Computed values

| Compound | Space group | Theory | Result |
|---|---|---|---|
| BaLa5Zn6 | Cmmm | r²SCAN | shear modulus 24.3 GPa; Young's modulus 61.4 GPa; Poisson ratio 0.26; density 6.19 g/cm³; hydrostatic bulk modulus 43.2 GPa; universal anisotropy index 0.47 |
| RbPuO(AsO₄) | C2/c, no. 15 | r2SCAN shifted to the HSE06 gap | refractive index at long wavelengths 1.85; electronic permittivity 3.41; refractive index at 589 nm 1.91; birefringence at long wavelengths 0.307; birefringence at 589 nm 0.415; onset of direct absorption at 1 per μm 3.15 eV |